Calculated properties

Compound; Symmetry; Case; Theory; Result
CsTlIn₂Cl₄; P2/m; -; PBEsol; "density 4.388 g/cm³; mean distance to the nearest neighbour 3.176 Å; lattice constant a 7.880 Å; lattice constant b 4.575 Å; lattice constant c 7.897 Å; β of the conventional cell 109.6 °"
W2InC; P63/mmc; -; r2SCAN; density of states within about 0.2 eV of the Fermi level 0.614 states/eV per atom
FePd₆Sb; P4/mmm; +1.5% biaxial strain parallel to (001); PBEsol; computed band gap 0.00 eV
SrHfF₆; R3̄; -; GAM; computed band gap 6.98 eV